At the r2SCAN+rVV10 level, a Cl atom (bonded to Hf of the surface) of reacted SiCl4 (split into Cl3Si (on Hf and O) and Cl (on Hf)) on fluorinated m-HfO₂(001) with 7.6 bridging F/nm² (θ = 0.95 nm⁻²) (remark: one of several forms of this termination; the surface is metastable, as it has a lower form; other products may be lower) shows a Cl(adsorbate)-Hf(surface) bond distance of 2.42 Å and a vertical distance above the highest heavy atom of the adsorbate-free surface of 1.2 Å.